Simulation summary

Compound & System & Functional & Imaginary frequency magnitude [cm^-1] & net charge of the first reactant fragment from Hirshfeld population analysis [e] \\
\hline
the transition state of the gas-phase protolysis W(CH3O)Cl5 + CH3OH → W(CH3O)2Cl4 + HCl & singlet path & ωB97X-V & 170 & -0.10 \\